Calculations on 2H delafossite AlAgO2 (-1.5% equibiaxial strain in (11-20)) with CHGNet 0.3.0 (machine-learned potential) yield an energy relative to the unstrained cell of 4.666 meV/atom and a mean in-plane stress, positive in tension of -4.623 GPa. Calculations on orthorhombic FeS2 (+1.5% equibiaxial strain in (001)) with WC yield an energy relative to the unstrained cell of 6.303 meV/atom and a mean in-plane stress, positive in tension of 5.248 GPa. Calculations on rhombohedral ordered Cd0.75Zn0.25Se0.25Te0.75 (space group R3m) (-0.75% equibiaxial strain in (10-10)) with r2SCAN yield an energy relative to the unstrained cell of 0.800 meV/atom and a mean in-plane stress, positive in tension of -0.537 GPa. Calculations on tetragonal K3In2Br5 (potassium indium bromide) (space group I4/mmm) (+3.38% [110]/[001] shear strain) with r2SCAN yield an energy relative to the unstrained cell of 0.455 meV/atom and a shear stress of 0.120 GPa. With r2SCAN, we obtain for monoclinic Al2GaN2P (space group Cm) ((100) plane strained biaxially by +2.4%, remaining dimensions unchanged) an energy relative to the unstrained cell of 16.05 meV/atom and a mean in-plane stress, positive in tension of 7.681 GPa. Calculations on monoclinic CdSbP (space group C2) (+1% [100] uniaxial strain) with MACE-MPA-0 (machine-learned potential) yield an energy relative to the unstrained cell of 0.257 meV/atom and a uniaxial stress, positive in tension of 0.294 GPa. Calculations on rhombohedral SrBaAsI (space group R3m) (-0.8% equibiaxial strain in (11-20)) with vdW-DF2 yield an energy relative to the unstrained cell of 0.892 meV/atom and a mean in-plane stress, positive in tension of -0.402 GPa. With r2SCAN, we obtain for orthorhombic LaScO3 (space group Pnma) (+1.6% biaxial strain in the (001) plane) an energy relative to the unstrained cell of 5.591 meV/atom and a mean in-plane stress, positive in tension of 4.113 GPa. With PBEsol, we obtain for 2H delafossite AlCuO2 (-2.4% equibiaxial strain in (11-20)) an energy relative to the unstrained cell of 18.24 meV/atom and a mean in-plane stress, positive in tension of -12.73 GPa. Calculations on ScNbO4 (space group C2/m) (+2.4% biaxial strain in the (001) plane) with r2SCAN yield an energy relative to the unstrained cell of 16.68 meV/atom and a mean in-plane stress, positive in tension of 7.698 GPa. Calculations on tetragonal NaTbO2 (sodium terbium oxide) (space group I41/amd) (+0.5% equibiaxial strain in (001)) with PET-OMat-S (machine-learned potential) yield an energy relative to the unstrained cell of 0.475 meV/atom and a mean in-plane stress, positive in tension of 1.074 GPa. Calculations on tetragonal intermetallic Pt2CoAl3 (space group P4/mmm) (+1.5% [110] uniaxial strain) with PET-OMAD-S (machine-learned potential) yield an energy relative to the unstrained cell of 1.543 meV/atom and a uniaxial stress, positive in tension of 2.510 GPa.